DFT results

PbHf2O5 in No. 38
functional: r²SCAN
calculated E_g: 3.07 eV